DFT results

Compound	Space group	System	Functional	Remark	Result	observed
(010)-oriented IS₂SbSr surface	P2₁/m	13.1 Å film	SevenNet-0 (machine-learned potential)	-	surface energy per unit area 0.2 J m⁻²	-
Ir2PdSi2	P4/mbm	-	r²SCAN	-	cell parameter a 7.018 Å; lattice parameter c 2.776 Å; volumetric mass density 13.29 g/cm^3; average nearest-neighbour interatomic distance 2.496 Å; closest atom–atom distance 2.454 Å	-
ordered Hf₀.₆Zr₀.₂Ti₀.₂N	R3m	N-site S (site 2 of 5), 1 in 20	GGA-PBEsol	-	density of electronic states g(E) within roughly 0.4 eV on either side of the Fermi level 0.332 states/eV per atom	-
(101̄0)-oriented AgGdMg surface	P6̄2m	13.2 Å film	r²SCAN	not the ground state	magnetic moment per atom 2.7 μ_B/atom	-
(100)-oriented Au₂MgSc₂ surface	P4/mbm	7.6 Å film	HSE	doubtful: it includes the strain energy of another functional's geometry	surface energy per unit area 1.5 J m⁻²	-
2H-tungsten disulphide	P6₃/mmc	W-site Te, 1 in 8	SCAN0	doubtful	computed maximum bandgap in the neighbourhood of the Fermi energy 1.023 eV; computed HOMO-LUMO gap 1.023 eV	undoped WS2 (P63/mmc): band gap 1.3 eV (approximate)
La2Y3	R-3m	-	vdW-DF-cx	doubtful: it includes the strain energy of another functional's geometry	ΔEf 0.0 eV atom⁻¹	-
AgBSe₂	P1	-	CAM-B3LYP	-	computed maximum bandgap in the neighbourhood of the Fermi energy 4.429 eV; computed HOMO-LUMO gap 4.429 eV	-
Cs2ThI6	Fm-3m	-	GGA-PBEsol	-	volume per atom 47 Å³/atom	-
Ca3Pd2	P4/mbm	(100) surface, 15.4 Å film	GGA-PBEsol	-	computed band-gap energy 0.0 eV	-
Zr2Mo3Ge4	P21/c	-	vdW-DF2	doubtful: it includes the strain energy of another functional's geometry	ΔEf -0.1 eV atom⁻¹	-
CuNiSn₂	Pmma	neutral missing Ni atom, 32-atom cell	vdW-DF2	-	density of electronic states g(E) within roughly 0.4 eV on either side of the Fermi level 0.476 states/eV per atom	-
(100)-oriented PS₂Sc₄Si surface	I4̄m2	7.9 Å film	HISS	-	work function φ 3.4 eV	-
AsGa₆Sb₅	R3	Ga-site Pb (site 4 of 4), 1 in 12	r2SCAN+rVV10	-	computed HOMO-LUMO gap 0.000 eV	-
B₂LaMnTi	F222	-	r²SCAN	doubtful: it includes the strain energy of another functional's geometry	ΔH_mix relative to LaMn₂B₂ (I4/mmm) and LaTi₂B₂ (I4/mmm) 52.80 meV per atom	-
L12 trinickel silicide	-	Ni-site Pt, 1 in 24	r²SCAN	-	density of electronic states g(E) within roughly 0.4 eV on either side of the Fermi level 0.589 states/eV per atom	-
Au₆Bi₂Ge	P3̄	Bi-site Mg, 1 in 6	HSE	-	ΔE_sub -1.2 eV	-
(010)-oriented CaCd₂Cs₂S₄ surface	C2/m	4.2 Å film	DFT-LDA	-	computed Eg^dir 1.661 eV	-
CoRh₂Se₄	Fd3̄m	-	HSE03	-	density of electronic states g(E) within roughly 0.4 eV on either side of the Fermi level 0.551 states/eV per atom	-
C₇NbZr₆	R3̄m	neutral missing Zr atom (site 1 of 3), 42-atom cell, from the pure elements	GGA-PBEsol	doubtful: the cell's symmetry or starting geometry may have kept it from a lower structure	E_f 9.5 eV	-
Cu₂GeHgSe₃Te	Amm2	-	BEEF-vdW	doubtful: it includes the strain energy of another functional's geometry	ΔEf -0.2 eV atom⁻¹	-
AsBa₂Mg₂OP	Cmcm	-	DFT-LDA	doubtful: it includes the strain energy of another functional's geometry	ΔEf -1.6 eV atom⁻¹	-
(110)-oriented AlCu₂Se₂Te surface	Cmc2₁	11.9 Å film	GGA-PBEsol	-	density of electronic states g(E) within roughly 0.2 eV on either side of the Fermi level 0.550 states/eV per atom	-
Al7P3AsSb3	R3m	S substituting for P (site 2 of 3), 1 in 9	r2SCAN50	doubtful	net spin magnetisation per cell 1 Bohr magnetons	-
AgCu₃	C2/m	-	WC	-	density of electronic states g(E) within roughly 0.4 eV on either side of the Fermi level 0.297 states/eV per atom	-
(112̄0)-oriented Al₅CuNi₂ surface	R3m	4.2 Å film	r2SCAN+rVV10	-	surface energy per unit area 1.6 J m⁻²	-
Cu₄Pt₃	R3	Pt-site Zn, 16.7% Zn	HSE	-	density of electronic states g(E) within roughly 0.4 eV on either side of the Fermi level 0.268 states/eV per atom	-
Nb3Ru5B2	P4/mbm	neutral Nb-on-Ru antisite (4-fold site), 40-atom cell, from the pure elements	GGA-PBEsol	-	E_f 1.8 eV	-
(001)-oriented MnSbTi surface	P4/nmm	18.1 Å film	r²SCAN	-	computed band-gap energy 0.0 eV	-
Ca2Pt2GaSn3	Cm	(010) surface, 4.4 Å film	GGA-PBEsol	-	work function φ 3.9 eV	-
CoFe₃Ni	R3m	-	PET-OMat-S (machine-learned potential)	not the ground state	ΔEf 0.0 eV atom⁻¹	-
CoNiW2P4	P-3m1	(11-20) surface, 8.2 Å film	HSE	-	density of electronic states g(E) within roughly 0.2 eV on either side of the Fermi level 0.385 states/eV per atom	-